orthorhombic MgZn2O3 (Cmc21), biaxial ε_∥ = -3%, (001) plane by rigid-ion Morse (force field) → cell volume per atom 11.5 Å³ per atom
orthorhombic SnSi3O8 (Cmmm), ordered Cmm2 structure by SevenNet-0 (machine-learned potential) → cell volume per atom 9.1 Å³ per atom
rhombohedral ZrTaSiN (R3m) by r2SCAN meta-GGA → cell volume per atom 14.7 Å³ per atom
α-sodium hexafluoroarsenate(V) by GGA-PBEsol (remark: doubtful) → cell volume per atom 14.3 Å³ per atom